With r2SCAN with half a core hole, we obtain for an O atom (neighbours Zn at 1.99 Å (which has 4 O), Zn at 2.04 Å (5 O), Zn at 2.05 Å (5 O), In at 2.14 Å (5 O); 3.56 Å from the defect) at an O vacancy (charge 0; the missing O was bonded to 2 In and 2 Zn; nearest metals In at 1.7 Å, Zn at 2.3 Å, In at 2.5 Å, Zn at 2.6 Å and Zn at 3.1 Å) in amorphous ternary oxide containing indium and zinc in a mole ratio of 1 to 3 (1 eV broadening, energies calibrated against the measured ZnO peak) (remark: not checked against measurements; a learned potential made the glass; it may ionize in a larger cell; includes a lasting rearrangement of the glass) a peak photoabsorption cross section in the single-peaked O K-edge spectrum of 1.18 Mb. Calculations on an O atom (of a hydroxyl; neighbours Ga at 2.00 Å (which has 4 O), Zn at 2.04 Å (4 O), Zn at 2.10 Å (4 O); H at 0.983 Å; 0.98 Å from the defect) at interstitial H (charge +1; as a hydroxyl; nearest metals Ga at 2.4 Å, Zn at 2.4 Å, Zn at 2.6 Å, Zn at 2.9 Å and Zn at 3.2 Å) in InGaZnO<sub>4</sub> (amorphous, quench rate = 270 K/ps) (1 eV broadening, energies calibrated against the measured ZnO peak) with r2SCAN with a full core hole (remark: not checked against measurements; a learned potential made the glass) yield a peak photoabsorption cross section in the single-peaked O K-edge spectrum of 1.66 Mb. With LAK with a full core hole on r2SCAN geometries, we obtain for an O atom (neighbours Zn at 2.01 Å (which has 4 O), Zn at 2.05 Å (4 O), In at 2.18 Å (6 O), In at 2.19 Å (6 O)) in amorphous ternary oxide containing indium and zinc in a mole ratio of 1 to 1 (non-defective cell, melt-quench realization 1, spectrum broadened by 1 eV, photon energies calibrated using the experimental ZnO peak) (remark: not checked against measurements; a learned potential made the glass) a peak absorption cross section at the oxygen K edge (1st peak out of 2) of 0.93 Mb and a σ<sub>abs</sub> at O K-edge peak 2 of 2 of 1.00 Mb. With r2SCAN with a full core hole, we obtain for an O atom (of a hydroxyl; neighbours In at 2.17 Å (which has 6 O), In at 2.25 Å (6 O), In at 2.29 Å (6 O); H at 0.967 Å; 0.97 Å from the defect) at interstitial H (charge +1; as a hydroxyl; nearest metals In at 2.7 Å, In at 2.7 Å, In at 2.8 Å, In at 3.2 Å and Ga at 3.4 Å) in amorphous multicomponent oxide with In, Ga and Zn cations in a mole ratio of 2:1:1 (1 eV broadening, energies calibrated against the measured ZnO peak) (remark: not checked against measurements; a learned potential made the glass) a peak absorption cross section at the oxygen K edge (1st peak out of 2) of 1.42 Mb and a σ<sub>abs</sub> at O K-edge peak 2 of 2 of 0.92 Mb. With LAK with a full core hole on r2SCAN geometries, we obtain for an O atom (neighbours Ga at 1.86 Å (which has 4 O), Ga at 1.92 Å (5 O), In at 2.14 Å (6 O)) in amorphous In-Ga oxide (In:Ga = 3:1) (defect-free, quenched sample 2, 1 eV broadening, energy scale calibrated to ZnO's measured peak) (remark: not checked against measurements; a learned potential made the glass) a peak absorption cross section at the oxygen K edge (1st peak out of 5) of 0.99 Mb, a σ<sub>abs</sub> at O K-edge peak 2 of 5 of 0.77 Mb, an O K-edge XAS peak height (absolute cross section, 3rd of 5 peaks) of 0.63 Mb, a maximum cross-section of the 4th of 5 peaks in the O K-edge absorption spectrum of 0.61 Mb and a maximum cross-section of the 5th of 5 peaks in the O K-edge absorption spectrum of 0.43 Mb. Calculations on an O atom (neighbours Ga at 1.82 Å (which has 4 O), Ga at 1.98 Å (5 O), Ga at 2.00 Å (5 O)) in Ga<sub>2</sub>O<sub>3</sub> in the amorphous phase (non-defective cell, melt-quench realization 4, spectrum broadened by 1 eV, photon energies calibrated using the experimental ZnO peak) with r2SCAN with a full core hole (remark: not checked against measurements; a learned potential made the glass) yield a peak absorption cross section at the oxygen K edge (1st peak out of 4) of 1.03 Mb, a σ<sub>abs</sub> at O K-edge peak 2 of 4 of 0.80 Mb, an O K-edge XAS peak height (absolute cross section, 3rd of 4 peaks) of 1.04 Mb and a maximum cross-section of the 4th of 4 peaks in the O K-edge absorption spectrum of 0.41 Mb. With r2SCAN with a full core hole, we obtain for an O atom (neighbours Ga at 1.82 Å (which has 4 O), Zn at 1.99 Å (5 O), In at 2.08 Å (6 O); 3.38 Å from the defect) at an O vacancy (charge 0; the missing O was bonded to 1 In and 2 Ga; nearest metals Ga at 1.5 Å, In at 1.7 Å, Ga at 2.9 Å, In at 3.0 Å and Zn at 3.2 Å) in amorphous multicomponent oxide with In, Ga and Zn cations in a mole ratio of 4:2:3 (1 eV broadening, energies calibrated against the measured ZnO peak) (remark: not checked against measurements; a learned potential made the glass) a peak absorption cross section at the oxygen K edge (1st peak out of 3) of 0.92 Mb, a σ<sub>abs</sub> at O K-edge peak 2 of 3 of 0.60 Mb and an O K-edge XAS peak height (absolute cross section, 3rd of 3 peaks) of 0.72 Mb. With r2SCAN with half a core hole, we obtain for an O atom (neighbours Ga at 1.88 Å (which has 5 O), In at 2.05 Å (6 O), In at 2.32 Å (7 O)) in amorphous ternary oxide containing indium and gallium in a mole ratio of 1 to 1 (non-defective cell, melt-quench realization 1, spectrum broadened by 1 eV, photon energies calibrated using the experimental ZnO peak) (remark: not checked against measurements; a learned potential made the glass) a peak absorption cross section at the oxygen K edge (1st peak out of 4) of 1.25 Mb, a σ<sub>abs</sub> at O K-edge peak 2 of 4 of 0.88 Mb, an O K-edge XAS peak height (absolute cross section, 3rd of 4 peaks) of 0.69 Mb and a maximum cross-section of the 4th of 4 peaks in the O K-edge absorption spectrum of 0.65 Mb.